Calculated properties

Within PBEsol, the (10-10) facet of iron diboride (P6_3/mmc) (4.8 Å thick) is found to have a density of states within about 0.2 eV of the Fermi level of 0.433 states/eV per atom, a spin polarisation near the Fermi level of -40.19 % and a largest spin moment on one atom of 0.874 μB.
Within r2SCAN, the (101) facet of Ti4NbGe3 (I4/mcm) (9.0 Å thick) is found to have a density of states within about 0.2 eV of the Fermi level of 0.898 states/eV per atom.
The (110) facet of La5AgIn4 (P4/mmm) (5.2 Å thick) was studied in r2SCAN, where its density of states within about 0.2 eV of the Fermi level equals 1.010 states/eV per atom.
The (100) facet of PdAuAg (C2) (6.9 Å thick) was studied in r2SCAN, where its density of states within about 0.2 eV of the Fermi level equals 0.382 states/eV per atom.
Within r2SCAN, the (10-10) facet of WPt5 (R32) (6.9 Å thick) is found to have a density of states within about 0.2 eV of the Fermi level of 0.779 states/eV per atom.
Within r2SCAN, the (001) facet of HfNb6Mo2 (C2/m) (9.3 Å thick) is found to have a density of states within about 0.2 eV of the Fermi level of 0.910 states/eV per atom.
Within BLYP, the (010) facet of SrCaAuAl (Amm2) (8.7 Å thick) is found to have a density of states within about 0.2 eV of the Fermi level of 0.806 states/eV per atom.
Within HSE06, the (100) facet of Ta8Pt (I4/mmm) (9.6 Å thick) is found to have a density of states within about 0.2 eV of the Fermi level of 0.795 states/eV per atom.
Within HSE12s, the (100) facet of Ru2CuAl3 (Pmma) (10.4 Å thick) is found to have a density of states within about 0.2 eV of the Fermi level of 0.356 states/eV per atom.
Within vdW-DF-cx, the (11-20) surface of corundum-type V2O3 (R-3c) (9.5 Å film) is found to have a density of states within about 0.2 eV of the Fermi level of 0.715 states/eV per atom, a spin polarisation near the Fermi level of 59.15 % and a largest spin moment on one atom of 1.701 μB.
The (100) facet of HfPt2Cu (I4/mmm) (5.9 Å thick) was studied in r²SCAN+SOC, where its density of states within about 0.2 eV of the Fermi level equals 0.796 states/eV per atom.
Within PBEsol, the (10-10) facet of Ca2MgRh3 (P6_3/mmc) (9.5 Å thick) is found to have a density of states within about 0.2 eV of the Fermi level of 0.830 states/eV per atom.
Within WC, HfRuPdGa (I-4m2) is found to have a density of states within about 0.2 eV of the Fermi level of 0.278 states/eV per atom and a mean Fermi velocity of 6.716 10⁵ m/s.
The (10-10) facet of MgYZn (P-62m) (12.9 Å thick) was studied in vdW-DF-cx, where its density of states within about 0.2 eV of the Fermi level equals 0.956 states/eV per atom.
Within MS-PBEl, Ta5Ru (P4/mmm) is found to have a density of states within about 0.2 eV of the Fermi level of 0.707 states/eV per atom.
Within r2SCAN, a (001) film of TiIn (about 10 Å thick ({10-10} on the underlying hexagonal axes), with Ga for the outermost In) is found to have a density of states within about 0.2 eV of the Fermi level of 0.633 states/eV per atom, a spin polarisation near the Fermi level of 23.74 % and a largest spin moment on one atom of 1.302 μB.